According to TPSS, In₂AlBAs₄ in Amm2 has a formation enthalpy of 0.0 eV/atom. According to DFT-PBEsol, SnGe5SeTe5 in Cm has a formation enthalpy of -0.1 eV/atom. At the hybrid DFT (HSE06) level, CaO2 in I4/mmm (remark: doubtful: it includes the strain energy of another functional's geometry) shows a formation enthalpy of -1.9 eV/atom. In experiments on it, the formation enthalpy is -157.5 kcal/mol. At the MS-PBEl level, Li2GeS3 in Imm2 shows a formation enthalpy of -0.9 eV/atom.